| crystal | space group | case | functional | remark | maximum stable defect charge q [e] | lowest stable net charge [e] |
|---|---|---|---|---|---|---|
| cubic Y2O3 | Ia-3 | Si on Y's site next to Zr on Y's site | HSE06 | shallow levels aren't counted | 3 | -2 |